Calculated properties

DFT-LDA gives orthorhombic Al4Cu2Ir (space group Cmmm) a B_0 of 155 GPa.